Simulation summary

orthorhombic Ir3 Ni1 (space group Pmmm, orthorhombic) / DFT (PBEsol) / lowest optical phonon at the zone centre (negative if imaginary) 114.5 cm⁻¹
VRh6Ga (space group P4/mmm), neutral Rh vacancy (next to 2 Ga, 8 Rh and 2 V), 32-atom cell / SG4 / density of states within about 0.4 eV of the Fermi level 0.971 states/eV per atom
orthorhombic Bi3 In1 S6 (space group Cmc21, orthorhombic), neutral Bi-on-In antisite (BiIn), pure-element reservoirs, 40-atom supercell / DFT-LDA (remark: doubtful: it includes the strain energy of another functional's geometry) / defect formation energy 1.24 eV
hexagonal Ge1 I2 (space group P63mc, hexagonal), 2D slab, layer count 4 / MS0 / ionization potential 5.92 eV
cubic Ba2 Mg1 O6 Pt1 (space group Fm-3m, cubic), Mg-site Sn (SnMg), site fraction 1/4 / mBEEF (remark: doubtful: it includes the strain energy of another functional's geometry) / substitution energy 1.06 eV
tetragonal Al3 Cu1 Ru1 (space group I4mm, tetragonal) / r²SCAN+rVV10 (remark: doubtful: it includes the strain energy of another functional's geometry) / energy of formation -0.47 eV per atom
monoclinic Mg1 Ni2 O4 (space group C2/m, monoclinic), Ni-site Zn (ZnNi) (site 1 of 3), site fraction 1/8 / r²SCAN+rVV10 / spin polarisation near the Fermi level 93.93 % / net spin moment of the cell 6 μB / largest spin moment on one atom 0.890 μB
rock-salt USb / PBEsol+SOC / density of states within about 0.2 eV of the Fermi level 3.254 states/eV per atom / largest spin moment on one atom 1.942 μB / largest orbital moment on one atom, in size 3.130 μB [observed: ordered moment 2.82 μB (rock-salt, for U, neutron scattering)]
orthorhombic Ca1 In4 Zn1 (space group Cmcm, orthorhombic) / r2SCAN meta-GGA (remark: doubtful) / density of states within about 0.4 eV of the Fermi level 0.344 states/eV per atom
RbCa2Cl5 (space group Immm), neutral O interstitial, 32-atom cell / DD-RSH-CAM / theoretical widest gap near the Fermi level 8.156 eV / theoretical gap between filled and empty levels 8.156 eV
monoclinic Al2 Ge1 O7 Si1 (space group Cc, monoclinic), neutral Ge-on-Si antisite (GeSi), 44-site supercell / DD-r²SCANH / theoretical widest gap near the Fermi level 8.412 eV / theoretical gap between filled and empty levels 8.412 eV
tetragonal Au2 Pd5 Te1 (space group I4/mmm, tetragonal), (100) face, 8.1-Å-thick slab / r2SCAN meta-GGA / mean distance to the nearest neighbour 2.704 Å / distance between the film's outermost nuclei 6.222 Å / shortest distance between two atoms 2.663 Å
tetragonal Cd4 Fe1 O1 Se4 (space group I-4, tetragonal) / TPSS (remark: doubtful: the run may have ended in a false, metastable or unconverged electronic or spin state) / density of states within about 0.4 eV of the Fermi level 0.287 states/eV per atom / spin polarisation near the Fermi level -95.72 %
monoclinic Ga2 In2 Mg7 (space group C2/m, monoclinic), In-site Cd (CdIn), site fraction 1/6 / MS0 / density of states within about 0.4 eV of the Fermi level 0.344 states/eV per atom
trigonal Se5 Te1 Zn6 (space group P31m, trigonal), (10-10) face, 12.1-Å-thick slab / HSE06 hybrid DFT / mean distance to the nearest neighbour 2.440 Å / distance between the film's outermost nuclei 10.55 Å / shortest distance between two atoms 2.372 Å
tetragonal Al2 Ti1 V1 (space group P4/mmm, tetragonal), (110) face, 7.7-Å-thick slab / HSE06 hybrid DFT (remark: doubtful: it includes the strain energy of another functional's geometry) / surface energy 1.90 J/m²
monoclinic Fe2 Si4 Zr3 (space group C2/m, monoclinic), (010) face, 5.8-Å-thick slab / HSE06 hybrid DFT / theoretical band gap 0.00 eV
tetragonal O4 Pt1 Rb3 (space group I4/mmm, tetragonal), neutral vacant Rb site (VRb) (8-fold site), 32-site supercell / r²SCAN+rVV10 / density of states within about 0.4 eV of the Fermi level 0.965 states/eV per atom
hexagonal Ge1 Si2 (space group P63/mmc, hexagonal), neutral interstitial Ge (Ge(i)), silicon-rich, 36 atoms/cell / r2SCAN meta-GGA / defect formation energy 3.44 eV
orthorhombic Al1 Pt2 Sc3 (space group Immm, orthorhombic), (100) face, 5.3-Å-thick slab / HSE06 hybrid DFT / theoretical band gap 0.00 eV
cubic Ca6 O8 Ti1 (space group Fm-3m, cubic), neutral vacant O site (VO) (5-fold site), pure-element reservoirs, 30-atom supercell / DFT (PBEsol) / defect formation energy 6.48 eV
Ca3Ag3AsP2 (space group P-6) / MACE-MPA-0+D3(BJ) (machine-learned potential) / shear modulus (Hill average) 43.09 GPa / Young's modulus (Hill average) 109.0 GPa / highest zone-centre vibration of the computed cell 255.1 cm⁻¹ / energy of mixing from CaAgAs and CaAgP in the P-62m structure 4.938 meV/atom / Poisson's ratio (Hill average) 0.265 / longitudinal speed of sound in a polycrystal 4.988 km/s
InBi (space group P-6m2), Ge substituting for In, 1 in 18 / MACE-MPA-0 (machine-learned potential) / substitution energy 0.46 eV
In4BSb5 (space group Cm), neutral Sb vacancy (next to 4 In), 30-atom cell, from the pure elements / DFT (PBEsol) / defect formation energy 1.77 eV